{"compound": "ordered LaCsSe0.75S0.25Te", "space_group": "R3m", "method": "r2SCAN", "electron effective mass m* [m₀]": 0.59}
{"compound": "ordered MoTe0.25S1.75", "space_group": "R3m", "method": "rev-vdW-DF2", "electron effective mass m* [m₀]": 0.66}
{"compound": "LiRhS2", "space_group": "P-3m1", "method": "LDA", "electron effective mass m* [m₀]": 0.59}
{"compound": "CaSiO3", "space_group": "Cmcm", "method": "mBEEF", "electron effective mass m* [m₀]": 0.73}
{"compound": "Sr4CaBi2O2", "space_group": "P4/mmm", "method": "r2SCAN", "electron effective mass m* [m₀]": 0.19}
{"compound": "BaScAuS3", "space_group": "P21/m", "method": "r2SCAN", "remark": "doubtful: the gap is so narrow that the bands may be inverted", "electron effective mass m* [m₀]": 0.42}
{"compound": "Bi2ScAlO6", "space_group": "R3", "method": "r2SCAN", "electron effective mass m* [m₀]": 0.55}
{"compound": "Pb4CdS5", "space_group": "Immm", "method": "vdW-DF2", "remark": "doubtful", "electron effective mass m* [m₀]": 0.22}